Computed values

| crystal | symmetry | system | lab value | method | result |
|---|---|---|---|---|---|
| low clinoenstatite magnesium metasilicate | - | +1.6% biaxial strain in the (010) plane, other dimensions held | unstrained MgSiO3 (enstatite, Pbca): band gap = 8.8 eV (300 K, normal-incidence specular reflectance) | HSEsol | theoretical bandgap energy 6.45 eV |
| Sn2GeSiO8 | C2/m | - | - | SevenNet-l3i5 (machine-learned potential) | volume per atom 10.6 A^3/atom |